Calculated properties

At the DD-PBE0 on HSE06 geometries level, interstitial Au in 4H-SiC (P63mc) (4H polytype, charge +2, spin 1/2, about Cs symmetry, nucleus: C with 3 Si at 1.82 to 1.83 Å and 1 Au at 2.04 Å, 3.63 Å from the atom with the most spin) shows a ¹³C Fermi contact term a of 2.76 MHz, a ¹³C anisotropic hyperfine parameter b (A∥ = a + 2b) of 9.00 MHz and a site spin magnetisation (Voronoi-cell integration) of 0.089 electrons.

At the PBEsol on HSE06 geometries level, substitutional beryllium adjacent to substitutional tin in C (Fd-3m) (charge +1, spin 1/2, about Cs symmetry, nucleus: C with 4 C at 1.50 to 1.55 Å, 1.5 Å from the atom with the most spin, mean of 2 alike) shows a ¹³C Fermi contact term a of -4.52 MHz, a ¹³C anisotropic hyperfine parameter b (A∥ = a + 2b) of 1.22 MHz and a site spin magnetisation (Voronoi-cell integration) of 0.006 electrons.